Computed values

formula	space group	system	method	remark	a_iso(²⁷Al) [MHz]	b(²⁷Al) = (A_∥ − A_iso)/2 [MHz]
θ-Al2O3	-	Mg at the Al position complexed with Ga at the Al position (Mg_Al–Ga_Al), charge +1, spin 1, on the Al site with 4 O at a mean 1.77 Å and the Al site with 6 O at a mean 1.93 Å, about C1 symmetry, nucleus: Al with 4 O at 1.73 to 1.83 Å, 1.83 Å from the atom with the most spin	DD-PBE0 on HSE06 geometries	the isotropic part lacks core polarization	-11.8	0.67
wurtzite AlN	P63mc	Ga on Al's site next to interstitial N, charge +1, spin 1, about Cs symmetry, nucleus: Al with 4 N at 1.84 to 1.88 Å, 2.62 Å from the atom with the most spin, mean of 2 alike	HSE06	the isotropic part lacks core polarization	22.5	4.48